Computed values

r2SCAN+rVV10 predicts that TlICl$_{5}$ (C2/c) has an average volume per atom of 30 A^3/atom.
r2SCAN+U predicts that NaMnBrCl$_{2}$ (Cmcm) has an average volume per atom of 23 A^3/atom.